First-principles data

Crystal & Space group & Method & Remark & Excess enthalpy over a mechanical mixture of I-4m2 Cd3Hg2SeTe4 and I-4m2 Cd3Zn2SeTe4 [meV atom⁻¹] \\
\hline
orthorhombic Cd3ZnHgSeTe4 & C222, No. 21 & DFT-PBEsol & doubtful: it includes the strain energy of another functional's geometry & 0.090 \\